Ta2Nb2Mn in I4/mmm; r²SCAN; energy of formation 0.00 eV per atom